DFT results

Within r²SCAN, VPt9Ga2 in P4/mmm is found to have a V/N of 14.9 Å³/atom.

monoclinic Au₃Al in C2/m was studied in r²SCAN, where its 46 component of the elastic stiffness tensor in Voigt notation equals -5.7 GPa.

Within r²SCAN+rVV10, rhombohedral Sn₂AsTe in R-3m is found to have a λ_dip (reflectance) of 520 nm and a reflectance at the dip minimum of 69 %.

Within r²SCAN, monoclinic Sr₂Zn₂Ga in C2/m is found to have a 46 component of the elastic stiffness tensor in Voigt notation of 1.4 GPa.